Pd2Pt3In2 [No. 12] was studied in r²SCAN, where its resistivity times mean free path along worst axis equals 15.0 ×10⁻¹⁶ Ω m². Within r²SCAN, Tb4HfAl15 [No. 166] is found to have a resistivity times mean free path along worst axis of 30.5 ×10⁻¹⁶ Ω m².